First-principles data

crystal; functional; remark; relative energy E_rel (reference: P42/mmc structure) [meV/atom]
tetrataenite (FeNi); r2SCAN+rVV10; doubtful: it includes the strain energy of another functional's geometry; -19.34